* monoclinic CdHgZnS3 (space group P21, no. 4), (100) surface, 18.1 Å thick film: LDA electron affinity 4.9 eV
* trigonal RbGaSbH (space group P3m1, no. 156), (11-20) surface, 8.7 Å thick film: r2SCAN+D4 electron affinity 2.5 eV
* trigonal K2CuCoH6 (space group P-3m1, no. 164), (11-20) surface, 5.6 Å thick film: HSE06 electron affinity 1.3 eV
* K2Pd3Te4 (space group Fmmm), (001) surface, 20.2 Å film: PBEsol electron affinity 3.2 eV
* CuF3 (copper trifluoride), two-dimensional (2D) nanosheet: HSE06 electron affinity 7.9 eV
* hexagonal WN2 (tungsten dinitride) (space group P6422, no. 181), (10-11) surface, 7.9 Å thick film: HSE06 electron affinity 4.8 eV
* trigonal BiSeBr (bismuth selenide bromide) (space group P3m1, no. 156), two-dimensional (2D) nanosheet, 4-layer-thick film: TPSS (remark: doubtful) electron affinity 4.5 eV
* monoclinic Cs2SrZn2S4 (space group C2/m, no. 12), (010) surface, 8.1 Å thick film: HSE06 electron affinity 2.2 eV
* tetragonal MgCd2Hg2S5 (space group I-4m2, no. 119), (100) surface, 4.1 Å thick film: LDA electron affinity 3.9 eV
* orthorhombic BaSn2O3 (space group Imma, no. 74), (100) surface, 9.2 Å thick film: WC electron affinity 3.1 eV
* orthorhombic ordered Ba0.5Ca0.5O (space group Pnma, no. 62), (010) surface, 9.2 Å thick film: PBEsol electron affinity 1.0 eV
* orthorhombic Ca2MgPAs (space group Cmc21, no. 36), (100) surface, 8.4 Å thick film: OFR2 electron affinity 3.0 eV
* orthorhombic K2CuVS4 (space group Fddd, no. 70), (100) surface, 5.3 Å thick film: r2SCAN electron affinity 3.6 eV
* rhombohedral AsP (space group R-3m, no. 166), two-dimensional (2D) nanosheet, 2-layer-thick film: HSE06+D3(BJ) electron affinity 4.3 eV
* monoclinic Hf2Ti2SnS10 (space group C2/m, no. 12), two-dimensional (2D) nanosheet, 2-layer-thick film: r2SCAN+D3(BJ) electron affinity 5.7 eV
* hexagonal CaCuSb (space group P63/mmc, no. 194), (11-20) surface, 8.8 Å thick film: r2SCAN+SOC electron affinity 3.0 eV
* tetragonal Mg3BN3 (magnesium boronitride) (space group P4/mmm, no. 123), (110) surface, 8.7 Å thick film: SCAN+rVV10 electron affinity 3.1 eV
* Ba2SnBi2 (space group Cmc21), (100) surface, 4.7 Å film: HISS electron affinity 2.6 eV
* triclinic Ca2MoN3 (space group P-1, no. 2), (100) surface, 9.8 Å thick film: PBEsol electron affinity 2.0 eV
* CeH2P2O6, sheet: r2SCAN electron affinity 5.3 eV
* RuIr2Cu2Al4 (space group I-4m2), (100) surface, 4.0 Å film: r2SCAN electron affinity 4.4 eV
* SnS (space group Cmc21), sheet, 3 layers: OFR2 electron affinity 3.3 eV [experimental value: SnS (Pnma): electron affinity = 3.65 eV (single crystal, 300 K, XPS and IPES)]
* Zn3SeTe2 (space group Cc), (010) surface, 12.6 Å film: GAM electron affinity 3.6 eV
* BaAgBiSe3 (space group P21/m), (010) surface, 8.5 Å film: r2SCAN electron affinity 3.3 eV